Simulation summary

adsorbed SiH3CH3 on Mo(110) was studied in detailed balance with unit sticking on r²SCAN+rVV10//rev-vdW-DF2 (remark: the same calculation in rev-vdW-DF2 missed its lab check on binding energies; some starts fell apart, so it may be short-lived), where its log10 of the rate constant for desorption in s⁻¹ at 200 °C equals -8.0, its log10 of the rate constant for desorption in s⁻¹ at 300 °C equals -3.7 and its log10 of the rate constant for desorption in s⁻¹ at 400 °C equals -0.8.

CH2NH adsorbed on Ru(10-15) was studied in detailed balance with unit sticking on optB88-vdW//rev-vdW-DF2 (remark: the same calculation in rev-vdW-DF2 missed its lab check on binding energies), where its log10 of the rate constant for desorption in s⁻¹ at 200 °C equals -6.3, its log10 of the rate constant for desorption in s⁻¹ at 300 °C equals -2.2 and its log10 of the rate constant for desorption in s⁻¹ at 400 °C equals 0.6.

Al/Ir-terminated IrAl(110) with adsorbed AlH(CH3)F was studied in detailed balance with unit sticking on rev-vdW-DF2 (remark: this method missed its lab check on binding energies; a bond is so stretched that an adsorbate may be little more than its pieces), where its log10 of the rate constant for desorption in s⁻¹ at 200 °C equals -15.1, its log10 of the rate constant for desorption in s⁻¹ at 300 °C equals -9.5 and its log10 of the rate constant for desorption in s⁻¹ at 400 °C equals -5.5.

Within detailed balance with unit sticking on r²SCAN+rVV10//rev-vdW-DF2, adsorbed SiHI3 on Si–Ti-terminated C54-TiSi2(131) (lattice constants ordered a < b < c) (remark: the same calculation in rev-vdW-DF2 missed its lab check on binding energies; an adsorbate has partly split; some starts fell apart, so it may be short-lived) is found to have a log10 of the rate constant for desorption in s⁻¹ at 200 °C of -9.3, a log10 of the rate constant for desorption in s⁻¹ at 300 °C of -4.8 and a log10 of the rate constant for desorption in s⁻¹ at 400 °C of -1.7.